Simulation summary

Rh₂LaP₂ in P4/nmm, neutral lanthanum vacancy (VLa), 40-atom supercell / AM05 / near-Fermi-level density of states (DOS, window half-width ≈ 0.4 eV) 0.583 states/eV per atom
Ni2Zr3Ge4 in C2/m / DFT-r2SCAN / near-Fermi-level density of states (DOS, window half-width ≈ 0.4 eV) 0.470 states/eV per atom
Al₅In₃N₆P₂ in P3m1, neutral indium self-interstitial (Inᵢ), 64-atom supercell / r²SCAN+D3(BJ) / near-Fermi-level density of states (DOS, window half-width ≈ 0.4 eV) 0.049 states/eV per atom
Zn₂Au₂Ca₃Sb₄ in P3̄m1, magnesium-for-calcium substitution (MgCa) (12-fold site), 1 of 9 replaced / DFT-PBEsol / near-Fermi-level density of states (DOS, window half-width ≈ 0.4 eV) 0.166 states/eV per atom
ZrMoCr2C2 in P4mm / OFR2 / near-Fermi-level density of states (DOS, window half-width ≈ 0.4 eV) 0.621 states/eV per atom
MoTa₂HfC₄ in I4̄m2, neutral molybdenum vacancy (VMo), 32-atom supercell / DFT (LDA) / near-Fermi-level density of states (DOS, window half-width ≈ 0.4 eV) 0.321 states/eV per atom
Y2PtNiC in P4/mmm, neutral C vacancy, 30-atom cell / DFT-PBEsol / near-Fermi-level density of states (DOS, window half-width ≈ 0.4 eV) 0.557 states/eV per atom
RhTa in Pmma / DFT-PBEsol / near-Fermi-level density of states (DOS, window half-width ≈ 0.4 eV) 0.814 states/eV per atom